DFT results

At the DFT-r2SCAN level, an O atom (bonded to 1 In, 1 Ga and 2 Zn; 2.89 Å from the defect) at an O vacancy holding one H (charge +1; as H on metal; the missing O was bonded to 2 Ga and 1 Zn; nearest metals Ga at 1.7 Å, Zn at 1.8 Å, Ga at 2.1 Å, Zn at 3.6 Å and In at 3.6 Å) in InGaZnO<sub>4</sub> (amorphous, quench rate = 3 K/ps) (remark: such values missed their lab check; a learned potential made the glass; includes a lasting rearrangement of the glass) shows a ¹⁷O C_Q of -1.72 MHz and an asymmetry parameter η of the electric field gradient tensor of 0.50.